DFT results

Q: What does r2SCAN ΔSCF on r2SCAN+rVV10 geometries give for a surface Ta atom (bonded to 5 N, and to Cl of the adsorbate; 0.7 Å below the adsorbate-free surface's top heavy atom; one of 2 alike) beside intact adsorbed WCl5 on clean, distorted cubic TaN(100) surface (surface concentration Γ = 0.65 nm⁻²) (remark: its lab check passed, but had no case like this; the thin slab distorts; the surface is metastable, as it has a lower form; the slab is probably too thin, so it may be 0.4 eV off; its calibration, in a metal, may not carry over)?
A: The core-level Ta 4f7/2 binding energy (from the Fermi level, calibrated to one measured line) is 24.04 eV.